Calculated properties

crystal	space group	theory	result
CsAlH2	Cmcm	WC	hole mass (harmonic mean over directions) 0.297 m_e
monoclinic SnCsCl$_{2}$Br	Cm, no. 8	DFT-PBEsol	hole mass (harmonic mean over directions) 0.239 m_e; shear modulus (Hill average) 5.00 GPa; Young's modulus (Hill average) 13.41 GPa; Poisson's ratio (Hill average) 0.341; longitudinal speed of sound in a polycrystal 2.358 km/s